Q: What does ωB97X-D3(BJ) give for the transition state of the gas-phase reaction RuCp2 + Si(OCH3)(OSiH3)3 → Ru(CH3O)Cp + Si(OSiH3)3(cyclo[CHCHCHCHCH]) (singlet path, step 1 of 2; second reactant: a molecular model of a methoxy group; surface modeled: silica) (remark: another of the model's groups binds in the highest saddle, which may lie too low)?
A: The Si-C distance (bond that the reaction forms) is 2.12 Å and the Si-C Mayer bond order (bond that the reaction forms) is 0.64.

Q: What does harmonic transition-state theory on r2SCAN+rVV10//rev-vdW-DF2 give for the decomposition of surface-bound CH3N(C)CH2C(CH3)O to surface-bound CH3N(C)CH2C(CH2)O and hydrogen adatom on Ni(111) (remark: the same calculation in rev-vdW-DF2 missed its lab check on barriers)?
A: The log10 of the forward rate constant in s⁻¹ (200 °C) is 7.8, the log10 of the forward rate constant in s⁻¹ (300 °C) is 8.7, the log10 of the forward rate constant in s⁻¹ (400 °C) is 9.4 and the log10 of the backward rate constant in s⁻¹ (300 °C, per site at unit coverages) is 3.6.

Q: What does transition-state theory with Eckart tunneling on ωB97M-V//ωB97X-D3(BJ) give for the oxidative addition reaction RhCl3 + Si2H6 → Rh(SiH3)2Cl3 in the gas phase (remark: this method missed its lab check on rates; in ωB97M-V at 300 °C it's limited by collisions, so only an upper bound; a ground state's spin is unsure; one step's saddle wasn't found in DFT; needs a change of spin, so may be far slower; overstated, as the saddle lies below the reactants; may be far slower at low pressure; a path in another spin may be far faster)?
A: The log10 of the rate constant in cm³ molecule⁻¹ s⁻¹ (100 °C, triplet path, high-pressure limit) is -9.5, the log10 of the rate constant in cm³ molecule⁻¹ s⁻¹ (200 °C, triplet path, high-pressure limit) is -9.4, the log10 of the rate constant in cm³ molecule⁻¹ s⁻¹ (300 °C, triplet path, high-pressure limit) is -9.4 and the log10 of the rate constant in cm³ molecule⁻¹ s⁻¹ (400 °C, triplet path, high-pressure limit) is -9.5.

Task: estimate the transition-state theory on HSE06-D3(BJ)//r2SCAN+rVV10 with a ωB97M-V cluster correction result for the etch step (*Si)(*SiH)Si(OH)2 + H2O(g) + H2O(g) → (*Si)Si(OH)3 + *SiH2 + H2O(g) (H2O breaking the Si-Si chain bond, with a second H2O as the proton's relay; once the site has reacted with 1 H2O) on Si(110) surface with each topmost Si atom bonded to one H atom (1.25 nm² cell) (remark: r2SCAN+rVV10 missed its lab check on barriers).
Answer: log10 of the rate constant of crossing the barrier in s⁻¹ (from the adsorbed state, 25 °C) -20.6, log10 of the rate constant of crossing the barrier in s⁻¹ (from the adsorbed state, 250 °C) -7.0 and log10 of the rate constant of crossing the barrier in s⁻¹ (from the adsorbed state, 600 °C) 0.2

Task: estimate the rev-vdW-DF2 result for F adatom on the Rh(111) surface with an initial F areal density of 9.9 nm⁻² (1.01 nm² cell).
Answer: net Bader charge on the adsorbate -0.51 e, work function change on adsorption 0.11 eV and highest harmonic wavenumber of the adsorbate 523 cm-1

Q: What does r2SCAN+rVV10 give for a 3-atom Mg cluster on monolayer h-BN (lowest form found, unreacted with the surface) (remark: this method missed its lab check)?
A: The binding energy per atom against isolated adatoms (positive if bound) is 0.21 eV, the energy to detach one atom as an isolated adatom is 0.49 eV, the energy per atom relative to the bulk metal is 1.47 eV and the binding energy per atom against free atoms (positive if bound) is 0.35 eV.

Q: What does r2SCAN on r2SCAN+rVV10 geometries give for a surface O atom (bonded to H and Zn; accepting an H bond from O; 0.6 Å above the adsorbate-free surface's top heavy atom) beside intact adsorbed Si2H6 on hydroxylated wurtzite ZnO(0001), with 5.6 bridging OH per nm² (coverage 0.92 per nm²) (remark: the slab has an unscreened polarization field; at best metastable, as a reacted form is lower; a bond of the surface opens)?
A: The Bader charge of O (ground state) is -1.30 e and the Bader charge of O (with the core hole, counting its charge) is -0.80 e.

Q: What does ωB97X-D3(BJ) give for the reactant complex of the gas-phase ligand exchange WH(CH3)5 + BH3 → WH2(CH3)4 + BH2CH3 (singlet)?
A: The B-C distance (bond that the reaction forms) is 2.75 Å and the B-C Mayer bond order (bond that the reaction forms) is 0.02.

Task: estimate the r2SCAN result for NiAl3 (space group Pnma) (cementite-type structure, axes c < a < b, in shear on (010) along [001], other stresses relaxed).
Answer: true shear stress (at 17.5% shear strain) 9.12 GPa and true shear stress (at 21% shear strain) 8.33 GPa

Q: What does rev-vdW-DF2 give for SiCl3OH/Si-terminated Mo3Si(110) with an O precoverage of 11.8 nm⁻² (1.35 nm² cell) (remark: the surface itself rearranges; it may split as it lands; the layer has a lower arrangement that the search missed)?
A: The net Bader charge on the adsorbate is 0.00 e, the work function change on adsorption is -0.75 eV and the highest harmonic wavenumber of the adsorbate is 2573 cm-1.

Task: estimate the r2SCAN result for Y on Si's site in CoSi2 (space group Fm-3m) (rich limits set by the pure elements or spontaneous vacancies, ignoring other compounds) (remark: not checked against measurements).
Answer: solution energy (Co-rich, Y from bulk Y) 1.62 eV and solution energy (Si-rich, Y from bulk Y) 2.24 eV

Q: What does DD-r2SCAN give for Ti on the In site (Ti(In)) in ZB InP (net spin 0 μB at charge +1 and 1 μB at charge 0) (remark: such values missed their lab check)?
A: The emission width at 0 K (electron capture at charge +1) is 0.16 eV and the emission width at 0 K (hole capture at charge 0) is 0.17 eV.